Simulation summary

formula; symmetry; theory; reflectivity at 450 nm [%]; reflectivity at 550 nm [%]; reflectivity at 633 nm [%]; reflectivity at 650 nm [%]
CaYMgGa; F-43m; DFT (r2SCAN); 60; 57; 56; 54
SrMg11Au; C2/m, no. 12; DFT (r2SCAN); 80; 80; 79; 79
YZrGa4; I-4m2, no. 119; DFT (r2SCAN); 47; 48; 48; 48
Mg14CuZn; P-6m2, no. 187; DFT (r2SCAN); 90; 90; 89; 89
Mg2Ni3Ir; R-3m; DFT (r2SCAN); 61; 64; 66; 65
NaHf2Te4; P2/m; r2SCAN+rVV10; 19; 28; 40; 42
graphite (carbon); P63/mmc, no. 194; r2SCAN+rVV10; 24; 24; 25; 25
Ga5P3Te3; Pmm2, no. 25; r2SCAN+rVV10; 40; 37; 35; 35
Hf2ZrPdCu2Al3; Amm2; DFT (r2SCAN); 50; 51; 53; 53
TaRhIr2; P4/mmm; DFT (r2SCAN); 60; 60; 55; 54
SrRhAgAs; P4/nmm, no. 129; DFT (r2SCAN); 40; 47; 49; 51
ZrRh; Cmcm; DFT (r2SCAN); 50; 53; 55; 56
Sm5Ge3C; P63/mcm, no. 193; DFT (r2SCAN); 42; 46; 42; 41
SrAgGaSn2; I-4m2; DFT (r2SCAN); 56; 58; 55; 55
ScMgCu; P-62m; DFT (r2SCAN); 53; 64; 68; 69
TiPt; Cmcm; DFT (r2SCAN); 50; 51; 57; 58
Ni6GaAs; P4/mmm, no. 123; DFT (r2SCAN); 60; 67; 71; 71
Zr3NbO; Pm-3m; DFT (r2SCAN); 58; 58; 60; 60
ScHfZr2; R3m, no. 160; DFT (r2SCAN); 53; 56; 58; 58
Y2PdPt; Pmn21, no. 31; DFT (r2SCAN); 47; 45; 48; 48
Ti2CuAs3; P-4m2, no. 115; DFT (r2SCAN); 52; 46; 49; 49
Sr2Ag5Al5; Amm2; DFT (r2SCAN); 58; 61; 59; 59
SrLa2Ir9; R-3m; DFT (r2SCAN); 59; 61; 64; 65
Sc8Ti; I4/mmm, no. 139; DFT (r2SCAN); 43; 47; 50; 51
ZrPS; P4/nmm; DFT (r2SCAN); 38; 40; 43; 44
BaPt2Sn2; P21/m; DFT (r2SCAN); 43; 62; 65; 66
Pb4HgSe5; I4/mmm; r2SCAN+rVV10; 58; 51; 51; 52
AgAu6Zn2; C2/m; DFT (r2SCAN); 50; 76; 88; 89
PrPd2As2; I4/mmm; DFT (r2SCAN); 44; 47; 52; 52
WMnRh6; P4/mmm, no. 123; DFT (r2SCAN); 68; 70; 68; 67
AuZn12Ga6; R-3, no. 148; DFT (r2SCAN); 78; 76; 75; 75
Ti4GeSiC2; P-6m2, no. 187; DFT (r2SCAN); 47; 47; 48; 48